Computed values

Zn<sub>2</sub>SnO<sub>4</sub> (P<sub>4122</sub>) doped to 1.5×10²¹ cm⁻³ with Ta on the Sn sublattice (12.5% of sites), non-SOC calculation, ordered array of neutral impurities, host at its undoped r2SCAN lattice constants
functional: r2SCAN meta-GGA
remark: not checked against measurements
free-electron-to-donor ratio n/N<sub>D</sub>: 1

bulk ZnSe (F-43m) in which Al substitutes for 6.25% of the Zn (N_Al = 1.4×10²¹ cm⁻³), non-SOC calculation, ordered array of neutral impurities, host at its undoped r2SCAN lattice constants
functional: TASK on r²SCAN geometries
remark: not checked against measurements
free-electron-to-donor ratio n/N<sub>D</sub>: 1

heavily Si-doped GaAlAs<sub>2</sub> (P-4m2) with 6.25% substitution on the Ga sublattice (6.8×10²⁰ cm⁻³), periodically doped ordered alloy, neutral impurities, r2SCAN cell parameters from before doping, excluding SOC
functional: TASK on r²SCAN geometries
remark: not checked against measurements
free-electron-to-donor ratio n/N<sub>D</sub>: 1

cubic ZnS (F-43m) with Al on 6.25% of the Zn sites (1.6×10²¹ cm⁻³), periodic array of neutral dopants, at the undoped r2SCAN lattice, no spin-orbit coupling
functional: r2SCAN meta-GGA
remark: not checked against measurements
free-electron-to-donor ratio n/N<sub>D</sub>: 1